Calculated properties

| crystal | space group | case | method | isotropic Eliashberg Tc [K] |
|---|---|---|---|---|
| PdBe2 | I4/mmm, tetragonal | spin-orbit: if heavy | isotropic Eliashberg theory in r²SCAN | 2.6 |